Simulation summary

| Crystal | Case | Theory | Remark | Hirshfeld atomic spin moment, Li [μB] | Total magnetic moment [μB] |
|---|---|---|---|---|---|
| one Li adatom on Stone-Wales-defective free-standing graphene | where it lands | r2SCAN+rVV10 | the spin state depends on the k-mesh | 0.00 | 0 |